DFT results

Crystal & System & Theory & Remark & Isotropic component of the ¹⁷O hyperfine tensor [MHz] & ¹⁷O hyperfine principal value (smallest in magnitude) [MHz] & Intermediate-magnitude principal value of the ¹⁷O hyperfine tensor [MHz] & ¹⁷O hyperfine principal value (largest in magnitude) [MHz] \\
\hline
amorphous InGaZnO$_{4}$ with a low mass density of 5.53 g cm⁻³ & O atom (neighbours Zn at 2.00 Å (which has 4 O), Zn at 2.04 Å (4 O), In at 2.14 Å (5 O), In at 2.20 Å (4 O); 3.53 Å from the defect) at an O vacancy holding one H (charge 0; as H on metal; the missing O was bonded to 3 In and 1 Zn; nearest metals In at 1.8 Å, Zn at 2.2 Å, In at 2.5 Å, In at 2.7 Å and In at 2.8 Å) & LAK on r²SCAN geometries & not checked against measurements; a learned potential made the glass; it may ionize in a larger cell; this form is never the stable one in HSE06 & -88.0 & -75.0 & -75.0 & -114 \\